orthorhombic ZrRuRhZn (Pmmm) by DFT (r2SCAN) → elastic constant C11 270 GPa, elastic constant C12 155 GPa, elastic constant C13 166 GPa, elastic constant C22 273 GPa, elastic constant C23 137 GPa, elastic constant C33 270 GPa
triclinic ordered CaTiGe0.25Si0.75O5 (P1) by DFT (r2SCAN) → elastic constant C11 199 GPa, elastic constant C12 65.9 GPa, elastic constant C13 79.5 GPa, elastic constant C22 233 GPa, elastic constant C23 85.8 GPa, elastic constant C33 315 GPa